At the RPBE ΔSCF on r2SCAN+rVV10 geometries level, a C atom (bonded to O and Co, and to O of the surface) of intact adsorbed CoCp(CO)2 on Ir(111)-(2×2)-O (θ = 1/4, fcc sites) (adsorbate coverage of 0.98 per nm²) (remark: not checked against measurements; partly dissociated, with a bond stretched by over 18%; at best metastable, as a reacted form is lower; a bond of the surface opens) shows a C 1s core-level shift relative to C bonded to O and Co in gas-phase CoCp(CO)2, after adding the work function of the adsorbate-free surface of -0.94 eV.